Formula	Space group	System	Theory	Remark	Maximum binding energy among the configurations examined (attraction positive) [eV]
cubic Cu	Fm-3m	Cl–Cl solute pair (both atoms on Cu lattice sites), 108 atoms in the defect-free supercell	RPBE on rescaled r2SCAN geometries	the same calculation in r2SCAN missed its lab check on indium's pairs in Cu and Ag; the two sharing one site, which wasn't tried, may be lower; the interaction reaches far, so further shells and periodic images may matter	0.550